r2SCAN run on In-Ga-Zn oxide (amorphous, 4:1:1 metal atomic ratio), In atom (bonded to 5 O at 2.07 to 2.26 Å), quenched sample no. 4, free of defects (remark: such values missed their lab check, which had only other elements; a learned potential made the glass) finished: quadrupole coupling C_Q of ¹¹⁵In = -194 MHz, field-gradient asymmetry η = 0.77
r2SCAN run on InGaZnO4 in the amorphous phase, O atom (of a hydroxyl; neighbours In at 2.14 Å (which has 6 O), Zn at 2.21 Å (6 O); H at 0.981 Å; 0.98 Å from the defect) at interstitial H (charge +1; as a hydroxyl; nearest metals Zn at 2.5 Å, Zn at 2.5 Å, In at 2.6 Å, In at 2.8 Å and In at 3.1 Å) (remark: such values missed their lab check; a learned potential made the glass; includes a lasting rearrangement of the glass) finished: quadrupole coupling C_Q of ¹⁷O = 6.21 MHz, field-gradient asymmetry η = 0.73
r2SCAN+rVV10//rev-vdW-DF2 run on reaction CuH* + H* → Cu* + H2* on Al-terminated θ-CuAl2(001) (remark: this method puts whole depositions too far uphill; the surface itself rearranges) finished: reaction energy (each species adsorbed separately) = 0.26 eV
r2SCAN + one-dimensional multiphonon theory with HSE06 coupling run on diamond cubic Si (Fd-3m), Sn on Si's site next to a vacancy of Si, net spin 1 μB at charge -1 and 0 μB at charge -2 (remark: it has rearranged away from the named sites; one charge would lose its carrier to a band; other routes probably dominate; such values missed their lab check badly, and real capture can be far faster) finished: direct multiphonon capture cross-section at 300 K (electron capture at charge -1) = 2.6e-18 cm²
PBE0-D3(BJ) on r2SCAN+rVV10 geometries run on Ta2O5 glass, reaction Ta-O + NH3 → Ta-NH2 + H-O of one molecule with one Ta-O bond, at a typical Ta–O–Ta linkage of 167°, breaking bond 2.02 Å, target Ta bonded to 6 O, leaving O to 2 Ta (remark: not checked against measurements; a learned potential made the glass; other bonds change too; the search is unsure in glasses with a metal) finished: energy of the molecule beside the bond before it reacts (relative to the free gas and the empty glass) = -0.85 eV
rev-vdW-DF2//r2SCAN+rVV10 run on bare Mo(110) slab, bis(tert-butylimido)bis(dimethylamido)molybdenum adsorbed on a full inhibitor layer of butanal (bound by butanal → C4H7O* + ½ H2; 5.9 per nm²), 1.54 nm² surface unit cell (remark: not checked against measurements) finished: molecular adsorption energy (negative if bound) = -0.61 eV
HSE06 (partly with r2SCAN force constants) + T-matrix and Boltzmann transport run on wurtzite AlN (P63mc), Ga on Al's site, neutral, 1e20 defects/cm³, averaged over directions (remark: the same calculation in r2SCAN missed its lab check) finished: lattice thermal conductivity at 300 K (free paths limited by boundaries to 20 nm) = 30.7 W/(m K), lattice thermal conductivity at 300 K (free paths limited by boundaries to 100 nm) = 66.2 W/(m K), lattice thermal conductivity at 300 K (free paths limited by boundaries to 1000 nm) = 114 W/(m K)
ωB97M-V/SMD//B3LYP-D4 run on the aqueous cleavage of the Si-N bond of Si(OSiH3)3-NHSiH3 (a cluster model of silicon oxynitride) by HF, 3 further explicit waters, etchant at 1 mol/L, associative path (remark: this method missed its lab check) finished: Gibbs energy of the product complex relative to the separated reactants (25 °C) = -10.7 kJ/mol
HSE06 run on wurtzite CdS (P63mc), interstitial Ti (remark: a lower state may be missing; this method missed its lab check on levels) finished: emission width at 300 K (electron capture at charge +3) = 0.40 eV
ωB97M-V//ωB97X-D3(BJ) run on gaseous Zr(NEtMe)⁻, triplet, anion of: (ethylmethylamido)zirconium (remark: the singlet is spin-contaminated, so the true gap is probably about twice this) finished: electronic energy of the singlet relative to the triplet = 0.27 eV
transition-state theory on optB88-vdW//r2SCAN+rVV10 run on bare Ru(0001), reaction Hf(OtBu)4 → C16H35HfO4* + H* (by C-H scission; Hf(OtBu)4 = tetrakis(tert-butoxo)hafnium) at a full inhibitor layer of (dimethylamino)trimethylsilane (bound by SiMe3(NMe2) → SiC5H14N* + ½ H2; 1.9 per nm²), less one molecule per cell,, 1.57 nm² cell, gas at 10 Pa (remark: not checked against measurements; an unconfirmed saddle; assumes that the H is carried off; the inhibitors move aside, over an unknown barrier; with estimated vibrations) finished: log10 of the net rate per site in s⁻¹, ignoring competing reactions (150 °C) = 4.0, log10 of the net rate per site in s⁻¹, ignoring competing reactions (250 °C) = 3.3, log10 of the net rate per site in s⁻¹, ignoring competing reactions (350 °C) = 1.9
ωB97X-D3(BJ) run on gaseous ZrCl3(NEt2)⁻, doublet, anion of: trichloro(diethylamido)zirconium finished: Hirshfeld spin population on the diethylamido ligand = 0.07
ωB97M-V//ωB97X-D3(BJ) run on SiH2Cl2⁻(g) → SiH2Cl⁻(g) + Cl(g) (remark: not checked against measurements) finished: dissociation energy at 0 K = 3.10 eV
transition-state theory on rev-vdW-DF2//r2SCAN+rVV10 run on amorphous SiO2 film surface with an areal OH density of 4.1/nm², reaction OH* + benzotriazole → C6H4N3* + H2O, supercell area 1.45 nm², p_gas = 10 Pa (remark: this method missed its lab check on sticking probabilities; one patch of a glass that a learned potential made; the slab has a lower form) finished: log10 of the net rate per site in s⁻¹, ignoring competing reactions (150 °C) = -1.9, log10 of the net rate per site in s⁻¹, ignoring competing reactions (250 °C) = -1.1, log10 of the net rate per site in s⁻¹, ignoring competing reactions (350 °C) = -1.2, log10 of the net rate per site in s⁻¹, ignoring competing reactions (450 °C) = -1.3
HSE06 on r2SCAN+rVV10 geometries run on tetragonal (P42/nmc) Hf0.5Zr0.5O2 co-doped with Y on 3.12% and Ga on 3.12% of the cation sites, with compensating vacancies on 1.56% of the O sites, fully relaxed Hf15Zr15YGaO63 supercell, one special quasi-random structure (remark: the same calculation in r2SCAN+rVV10 missed its lab check) finished: energy relative to the polar Pca21 phase = 15.0 meV per formula unit
RPBE + transition-state theory with r2SCAN vibrations run on Al2La (Fd-3m), La on Al's site paired with one Al vacancy (remark: the same calculation in r2SCAN missed its lab check on diffusion in compounds) finished: log10 of the defect's own diffusion coefficient in cm²/s at 300 °C = -15.4
ωB97X-D3(BJ) run on gaseous Me2S2⁻, doublet, anion of: dimethyl disulfide finished: zero-point energy = 2.057 eV
r2SCAN+rVV10 run on antipolar Pbca phase of Hf0.5Zr0.5O2 with 6.25% of the cations replaced by La, another 6.25% by Y and 3.12% of the O atoms removed for charge compensation, fully relaxed Hf14Zr14La2Y2O62 supercell, one special quasi-random structure finished: mean Bader charge of La = 2.15 e, mean Bader charge of Hf = 2.72 e, mean Bader charge of Zr = 2.68 e, mean Bader charge of Y = 2.25 e, mean Bader charge of O = -1.36 e
a collision-limit estimate on r2SCAN-D4//PBE0-D3(BJ) run on gas-phase reaction Hf(MeCp)2Me(OMe) → Hf(MeCp)2Me + OMe (remark: not checked against measurements) finished: log10 of an upper bound on the high-pressure rate constant in s⁻¹ (200 °C) = -27.4, log10 of an upper bound on the high-pressure rate constant in s⁻¹ (300 °C) = -19.3, log10 of an upper bound on the high-pressure rate constant in s⁻¹ (400 °C) = -13.5
r2SCAN run on Σ41 (540)[001] symmetric tilt grain boundary in CsCl-type RhAl (remark: not checked against measurements; a lower structure may exist) finished: grain boundary energy = 1.34 J/m², excess volume per area = 0.32 Å
rev-vdW-DF2 run on Ni(CH3N(CH3)CH2CHN(CH3)CH3)/Ni(111) finished: shortest bond from adsorbate Ni to surface Ni = 2.33 Å, longest C-N bond length within the adsorbate = 1.49 Å, Ni-C bond length within the adsorbate = 2.00 Å, C-C bond length within the adsorbate = 1.52 Å, Ni-N bond length within the adsorbate = 2.01 Å
ωB97M-V//ωB97X-D3(BJ) run on the reactant complex of the gas-phase oxidative addition Pt(CH3)2(CO) + Si2H6 → Pt(SiH3)2(CH3)2(CO), singlet (remark: not checked against measurements) finished: enthalpy at 298 K relative to the separated reactants = -95.4 kJ/mol
scalar-relativistic r2SCAN run on free pair of neutral boron and hafnium atoms, lowest state identified, negative values mean the hafnium end is negative finished: dipole moment (0.45 Å apart) = 0.85 D, dipole moment (0.5 Å apart) = 0.98 D, dipole moment (0.6 Å apart) = 1.56 D, dipole moment (0.7 Å apart) = 2.31 D, dipole moment (0.8 Å apart) = 3.01 D, dipole moment (0.9 Å apart) = -0.15 D
r2SCAN+rVV10 run on Sn/1H-MoS2 free-standing monolayer with two adjacent top-face S monovacancies (one Sn atom), adsorbed from below finished: Bader charge of Sn = 1.07 e, Hirshfeld moment of Sn = 0.00 μB, net spin moment = 0 μB, shortest Sn-S distance = 2.57 Å, shortest Sn-Mo distance = 3.27 Å
HSE06 ΔSCF on r2SCAN+rVV10 geometries run on monoclinic HfO2(-111) hydroxylated to 2.3 bridged and 2.3 terminal OH groups/nm², Cl atom (in Cl4Mo; bonded to Mo) of the adsorbed product of the step O-H* + MoCl5 → O-MoCl4* + HCl, adsorbate coverage of 0.76 per nm² (remark: not checked against measurements; the product may have lower forms) finished: core-level Cl 2p3/2 binding-energy shift (relative to Cl bonded to H in gaseous HCl) = -4.05 eV
rev-vdW-DF2 run on CH2 adsorbed on Si-terminated tetragonal WSi2(112) (remark: this method missed its lab check; the surface itself rearranges) finished: formation energy (against CH4(g) and H2(g)) = 0.54 eV
ωB97X-D3(BJ) run on gaseous TeMe, name: methyltellurium finished: Te-C distance = 2.128 Å
rev-vdW-DF2 run on Hf(NEt2)4 adsorbed on bare TiN(100), coverage 0.56 per nm², intact finished: shortest bond from adsorbate Hf to surface N = 2.66 Å
B2GP-PLYP-D3(BJ)//ωB97X-D3(BJ) run on the gas-phase dissociative ionization e⁻ + Hdmpd → (CH3)2CCHC(CH2)2 + H⁺ + 2 e⁻, parent molecule: 2,4-dimethyl-1,3-pentadiene (remark: this method's mean absolute error is over its lab check's limit) finished: thermochemical threshold energy at 0 K = 17.31 eV
TASK on r2SCAN geometries run on heavily tin-doped 4H-SiC (P6_3mc) with 1.56% carbon-site substitution (7.6×10²⁰ cm⁻³), neutral impurity under periodic boundary conditions, hexagonal-layer site surrounded by 4 Si, site-symmetry group 3m, cell held at the undoped r2SCAN lattice, without spin-orbit coupling (remark: not checked against measurements; another form is close in energy, and other methods may prefer it) finished: number of free carriers per dopant in the host's bands = 0.00
DD-PBE0 on HSE06 geometries run on ordered Hf0.5Zr0.5O2 (#7), O interstitial, polar orthorhombic phase, Hf and Zr in alternate (001) planes, charge -1, spin 1/2, about C1 symmetry, nucleus: O with 2 Hf at 2.06 to 2.15 Å and 1 Zr at 2.09 Å, 2.51 Å from the atom with the most spin (remark: this charge is never the stable one) finished: isotropic ¹⁷O hyperfine coupling a = -4.89 MHz, axial ¹⁷O hyperfine coupling b (A∥ = a + 2b) = -4.66 MHz, quadrupole coupling eQVzz/h of ¹⁷O = 1.84 MHz, net spin on the atom (in its Voronoi cell) = 0.025 electrons
transition-state theory on rev-vdW-DF2//r2SCAN+rVV10 run on a-Si3N4 surface bearing 4.3 NH2 groups and 4.3 NH groups per nm², reaction N-H* + Ru(EtCp)2 → N-Ru(EtCp)* + EtCpH (Ru(EtCp)2 = bis(ethylcyclopentadienyl)ruthenium) at a full inhibitor layer of 1,2,4-triazole (bound by triazole + NH2* → C2H2N3* + NH3; 3.4 per nm²), supercell area 1.16 nm², p_gas = 10 Pa (remark: not checked against measurements; its edge-sharing tetrahedra may be unusually reactive; one patch of a glass that a learned potential made; the slab has a lower form; with estimated vibrations) finished: Arrhenius activation energy of the reaction from the adsorbed state (250 °C) = 3.07 eV, log10 of the rate constant of the reaction from the adsorbed state in s⁻¹ (250 °C) = -16.7, log10 of the reverse rate constant in s⁻¹ (250 °C) = 2.8, Arrhenius activation energy of desorption of the gaseous product (250 °C) = 0.70 eV, log10 of the rate constant of desorption of the gaseous product in s⁻¹ (250 °C) = 11.7, log10 of the reaction probability per collision (250 °C) = -28.3